First-principles data

When gaseous MoCl5(OSiMe3)⁺ (doublet, cation of: pentachloro(trimethylsiloxo)molybdenum) is calculated with ωB97X-D3(BJ) (remark: the ion is at best metastable), the maximum bond angle θ(Cl-Mo-O) is 157 °.